First-principles data

Compound & Space group & Functional & Shear modulus [GPa] & Young's modulus [GPa] & experiment \\
\hline
triclinic Ca$_4$HfN$_4$ & No. 2 & r²SCAN & 45 & 115 & - \\
tetragonal RbGa$_2$Al$_5$O$_2$N$_6$ & No. 119 & r2SCAN+rVV10 & 83 & 211 & - \\
orthorhombic lanthanum vanadite & - & r²SCAN & 73 & 194 & - \\
BaTi2As2O & P4/mmm & r²SCAN & 45 & 114 & - \\
orthorhombic VO (vanadium monoxide) & No. 63 & r2SCAN+U & 107 & 269 & - \\
trirutile LiNbWO$_6$ & - & r²SCAN & 67 & 168 & - \\
tetragonal LiCu$_4$O$_5$ & No. 87 & PBEsol & 54 & 146 & - \\
monoclinic NiHf$_3$S$_6$ & No. 11 & r²SCAN & 41 & 101 & - \\
triclinic Al$_6$TcSi$_{16}$SeO$_{48}$ & No. 1 & r2SCAN+rVV10 & 36 & 90 & - \\
triclinic InSi$_{18}$As$_6$ & No. 1 & r²SCAN & 40 & 102 & - \\
orthorhombic YMg$_2$Ni & No. 63 & r²SCAN & 29 & 73 & - \\
tetragonal CO$_2$ (carbon dioxide) & No. 136 & r2SCAN+rVV10 & 6 & 14 & CO2 (solid, Pa-3): Young's modulus 13.12 GPa (80 K) \\
orthorhombic Sr$_2$LaAlO$_5$ & No. 46 & r2SCAN+rVV10 & 65 & 163 & - \\
3R-copper scandium oxide & - & r²SCAN & 49 & 133 & - \\
Fe2Si2O7 & C2/m & r2SCAN+U & 76 & 201 & - \\
TmPt & P63/mmc & r²SCAN & 43 & 114 & - \\
orthorhombic Ca$_5$YGe$_3$ & No. 44 & r²SCAN & 27 & 67 & - \\
trigonal Zr$_4$Se$_7$S & No. 156 & r2SCAN+rVV10 & 24 & 58 & - \\
tetragonal Cs$_4$Mg$_3$H$_{10}$ & No. 139 & r2SCAN+rVV10 & 18 & 45 & - \\
cubic Co$_{28}$Al & No. 217 & r²SCAN & 69 & 187 & - \\
tetragonal Sn$_2$GeSi & No. 122 & r²SCAN & 39 & 97 & - \\
triclinic Na$_7$AuSi$_4$O$_{12}$ & No. 1 & r²SCAN & 27 & 69 & - \\
CsSrRu4As4 & P4/nmm & r²SCAN & 32 & 82 & - \\
rhombohedral NiGeO$_3$ & No. 148 & r²SCAN & 105 & 271 & - \\